Computed values

Crystal & Symmetry & Theory & Mean electron effective mass [m_e] \\
\hline
AlGa4Sb5 & No. 82 & WC & 0.02 \\